{"formula": "CaPb", "sg": "P4/mmm", "case": "(110) surface, 12.6 Å film", "xc": "r2SCAN+rVV10", "remark": "doubtful: it includes the strain energy of another functional's geometry", "surface energy per unit area [J m⁻²]": 0.65}